Simulation summary

When one triplet O2 molecule in compacted amorphous SiO2 (at one cell's bottleneck, in a ring of 10 Si and 10 O atoms, centred 1.96 Å from the nearest atom of the undisturbed glass, closest contact O to O 2.38 Å, at the transition state) is calculated with r2SCAN+rVV10 (remark: the glass is a bond-switching model; the search can miss sites where the gas takes an electron or reacts), the harmonic vibrational frequency of the guest's highest mode with the glass atoms frozen is 1620 cm-1, the 2nd largest harmonic wavenumber of the guest species with the host immobilized is 310 cm-1, the 3rd highest harmonic eigenfrequency of the guest with the glass immobilised is 240 cm-1, the ω_harm of the guest (4th highest mode, fixed host) is 180 cm-1 and the ω_harm of the guest (5th highest mode, fixed host) is 140 cm-1.